First-principles data

Calculations on Li2Sn [Cmcm] with r²SCAN yield a theoretical density of 3.85 g/cm^3, an E_compound − E_competing phases of 34 meV atom⁻¹, a cohesion energy of 2.52 eV atom⁻¹ and a density of states at the Fermi energy of 0.25 per eV per atom. With r²SCAN, we obtain for the (110) surface of TiTa2Mo [F-43m] a γ_surf of 2.40 J/m^2. Calculations on Ti3SnO8 [P2/m] with r²SCAN yield a theoretical density of 4.99 g/cm^3, an E_compound − E_competing phases of 26 meV atom⁻¹ and a cohesion energy of 6.27 eV atom⁻¹. Calculations on Nb2TcOs [Fm-3m] with r²SCAN yield a net magnetic moment μ of 0.00 μB/atom. With RPBE, we obtain for the (001) HfTaRe surface [P4/nmm] a ΔE_ads(CO) at the RPBE level of -3.19 eV. With r2SCAN, harmonic, we obtain for Ba3Ru2O7 [I4/mmm] a r2SCAN-calculated lowest optical vibrational frequency at Γ (minus sign for imaginary modes) of 73 1/cm, a highest zone-centre mode frequency from r²SCAN, neglecting LO–TO splitting of 558 1/cm, a min. cell-doubling phonon freq. (r2SCAN, imaginary as negative) of 33 1/cm, a r2SCAN most negative phonon frequency (0 if no imaginary modes) of 0 1/cm, a highest lattice vibrational frequency from the r2SCAN meta-GGA of 604 1/cm and a mean vibrational frequency from the r²SCAN functional of 269 1/cm. Calculations on AgIr(SO4)2 [C2/m] with HSE06 yield a calculated E_gap of 3.66 eV. With r²SCAN, we obtain for Zr2N [P42/mnm] a volume of 16.1 A^3/atom. Calculations on the (20-21) surface of Ti4SiN2 [P63/mmc] with r²SCAN yield a γ_surf of 1.88 J/m^2. Calculations on the (112) MgCl6 surface [C2/m] with r2SCAN+rVV10 yield a γ_surf of 0.24 J/m^2. With r²SCAN, we obtain for Sc2Mn12Si7 [P-6] a bulk modulus B0 of 88 GPa. With r²SCAN, we obtain for OsPt8Ga7Sn8 [F-43m] a net magnetic moment μ of 0.00 μB/atom.